Calculated properties

α-cristobalite SiO₂(101) surface with 4.9 single silanol groups per nm², surface O atom (bonded to H and Si, and to In of the adsorbate; donating an H bond to O; 0.2 Å below the adsorbate-free surface's top heavy atom) beside intact adsorbed InMe3, θ = 0.61 nm⁻² by r2SCAN+rVV10 => d_O-H 0.97 Å, d_O-Si 1.65 Å, interatomic distance of the O-In bond (substrate to adsorbate) 2.46 Å, H-to-acceptor separation in the H bond donated to oxygen 2.26 Å
hydroxylated (0001) surface of α-Al₂O₃ with a bridging OH density of 15.3 nm⁻², surface O atom (bonded to H and 2 Al, and to Al of the adsorbate; level with the adsorbate-free surface's top heavy atom; one of 2 alike) beside the adsorbed product of the step O-H* + AlMe2Cl → O-AlMeCl* + CH4, θ = 0.73 nm⁻² by r2SCAN+rVV10 (remark: the product may have lower forms) => d_O-H 0.97 Å, minimum O–Al bond length 1.89 Å, max. O-Al bond distance 2.00 Å, interatomic distance of the O-Al bond (substrate to adsorbate) 2.06 Å
diamond-cubic Ge [Fd3̄m], Hᵢ–Oᵢ center, at the measured lattice, charge +1, C2 symmetry by PBEsol => O-H bond distance at the defect in the 64-site cell with one k-point 0.995 Å
monoclinic HfO₂(1̄11) hydroxylated to 2.3 bridged and 2.3 terminal OH groups/nm², surface O atom (bonded to H and 3 Hf; 1.1 Å below the adsorbate-free surface's top heavy atom) beside intact adsorbed acetylacetone (enol), θ = 0.76 nm⁻² by r2SCAN+rVV10 (remark: at best metastable, as a reacted form is lower; a bond of the surface opens) => d_O-H 0.97 Å, minimum O–Hf bond length 2.34 Å, max. O-Hf bond distance 2.39 Å
hydroxylated (1̄11) surface of monoclinic ZrO₂ with 4.5 bridging OH groups per nm², surface O atom (bonded to H and Zr, and to C of the adsorbate; 0.7 Å above the adsorbate-free surface's top heavy atom) beside intact adsorbed acetylacetone (enol), θ = 0.75 nm⁻² by r2SCAN+rVV10 (remark: at best metastable, as a reacted form is lower; a bond of the surface opens) => d_O-H 0.97 Å, d_O-Zr 2.42 Å, interatomic distance of the O-C bond (substrate to adsorbate) 1.50 Å
clean C54-TiSi₂(001) slab, O atom (bonded to H and C, and to Ti of the surface) of intact adsorbed CF3COOH, θ = 0.64 nm⁻² by r2SCAN+rVV10 (remark: the thin slab distorts; the surface is metastable, as it has a lower form) => d_O-H 0.97 Å, d_O-C 1.45 Å, r(O_ads–Ti_surf) 2.19 Å, height above the topmost non-hydrogen atom of the adsorbate-free surface 2.0 Å
a-InGaZnO₄ functionalized with OH at 6.9 groups/nm², surface O atom (bonded to H and Zn, and to Si of the adsorbate; donating an H bond to O; 0.1 Å above the adsorbate-free surface's top heavy atom) beside reacted SiH2I2 (split into SiH2 (on O), I (on Zn) and I (on In)), θ = 0.86 nm⁻² by r2SCAN+rVV10 (remark: one small patch, and a learned potential made the glass; the surface is metastable, as it has a lower form; other products may be lower) => d_O-H 1.03 Å, d_O-Zn 2.01 Å, interatomic distance of the O-Si bond (substrate to adsorbate) 1.68 Å, H-to-acceptor separation in the H bond donated to oxygen 1.54 Å
Si(100)-(2×1) with the dangling bond of every dimer atom saturated by one Cl, O atom (in CH2O2; bonded to H and C) of reacted HCOOH (inserted into a surface Si-Si bond), θ = 0.85 nm⁻² by r2SCAN+rVV10 (remark: other products may be lower) => d_O-H 0.97 Å, d_O-C 1.40 Å, height above the topmost non-hydrogen atom of the adsorbate-free surface -0.3 Å
gaseous 2,2,6,6-tetramethyl-3,5-heptanedione (enol) (Hthd), O atom (bonded to H and C; donating an H bond to O), free molecule by r2SCAN+rVV10 => d_O-H 1.03 Å, d_O-C 1.32 Å, H-to-acceptor separation in the H bond donated to oxygen 1.49 Å
clean Cu(111) surface, O atom (bonded to H and C) of intact adsorbed acetic acid, θ = 1.14 nm⁻² by r2SCAN+rVV10 => d_O-H 0.99 Å, d_O-C 1.32 Å, height above the topmost non-hydrogen atom of the adsorbate-free surface 3.0 Å
Ru(0001), with a quarter layer of O in hcp hollows (2×2), O atom (bonded to H and C; donating 2 H bonds to O) of intact adsorbed acetylacetone (enol), coverage 0.99 per nm² by r2SCAN+rVV10 => d_O-H 0.98 Å, d_O-C 1.31 Å, minimum hydrogen–acceptor distance in hydrogen bonds donated to oxygen 1.89 Å, height above the topmost non-hydrogen atom of the adsorbate-free surface 2.4 Å
clean Rh(111) surface, O atom (bonded to H and C, and to Rh of the surface) of intact adsorbed EtOH, θ = 1.01 nm⁻² by r2SCAN+rVV10 => d_O-H 0.97 Å, d_O-C 1.45 Å, r(O_ads–Rh_surf) 2.23 Å, height above the topmost non-hydrogen atom of the adsorbate-free surface 2.3 Å
hydroxylated w-ZnO(0001) with a bridging OH coverage of 5.6 nm⁻², surface O atom (bonded to H and 2 Zn; donating an H bond to F; 0.2 Å above the adsorbate-free surface's top heavy atom) beside reacted HF (split into F (on Zn) and H (on O)), θ = 0.92 nm⁻² by r2SCAN+rVV10 (remark: the slab has an unscreened polarization field; other products may be lower) => d_O-H 0.97 Å, minimum O–Zn bond length 1.98 Å, max. O-Zn bond distance 2.06 Å, H-to-acceptor separation in the H bond donated to fluorine 1.88 Å
TiN(111) with a complete O monolayer at the would-be N positions and 1/3 ML of H bound to O, surface O atom (bonded to H and 3 Ti; donating an H bond to N; level with the adsorbate-free surface's top heavy atom) beside reacted N2O (split into N2 (with no bond to the surface) and O (on Ti)), θ = 1.08 nm⁻² by r2SCAN+rVV10 (remark: an idealized termination; other products may be lower) => d_O-H 0.97 Å, minimum O–Ti bond length 2.10 Å, max. O-Ti bond distance 2.15 Å, H-to-acceptor separation in the H bond donated to nitrogen 2.05 Å
(0001)-oriented 4H-SiC with a single OH attached to every outermost silicon atom, surface O atom (bonded to H, and to O of the adsorbate; accepting an H bond from O, donating an H bond to O; 0.9 Å above the adsorbate-free surface's top heavy atom) beside reacted atomic O (turned into HO2 (with OH from the slab, on Si)), θ = 1.02 nm⁻² by r2SCAN+rVV10 (remark: an idealized termination; other products may be lower) => d_O-H 0.98 Å, oxygen–oxygen bond length to the adsorbed species 1.45 Å, H-to-acceptor separation in the H bond donated to oxygen 1.84 Å, d(H···A) of the H-bond accepted from O 1.71 Å
bare MgO(100), O atom (bonded to H and O, and to Mg of the surface; donating an H bond to O; one of 2 alike) of intact adsorbed H2O2, coverage 0.71 per nm² by r2SCAN+rVV10 => d_O-H 1.02 Å, length of the O–O bond 1.47 Å, r(O_ads–Mg_surf) 2.35 Å, H-to-acceptor separation in the H bond donated to oxygen 1.57 Å, height above the topmost non-hydrogen atom of the adsorbate-free surface 2.1 Å
clean Ir(111) surface, O atom (in OH; bonded to H, and to 2 Ir of the surface) of the adsorbed product of the step H2O → OH* + H* (H2O dissociates at a bond to H), θ = 0.98 nm⁻² by r2SCAN+rVV10 (remark: the product may have lower forms) => d_O-H 0.97 Å, r(O_ads–Ir_surf) 2.14 Å, height above the topmost non-hydrogen atom of the adsorbate-free surface 1.7 Å